Calculated properties

α-cristobalite SiO2(101) with a single-silanol density of 4.9 nm⁻², band of the O-H stretch of OH bonded to Hf (the 2nd highest in wavenumber of 3 such; one mode per cell) at the reacting site before the step Hf-O-H* + InMe3 → Hf-O-InMe2* + CH4 (earlier: HfCl4 binds at O-H and loses Cl as HCl, then H2O replaces the grafted group's Cl with OH, releasing HCl (three times)), in-plane cell area of 1.6 nm²; rev-vdW-DF2 (remark: not checked against measurements); infrared intensity (per cell, field normal to the surface): 0.6 km/mol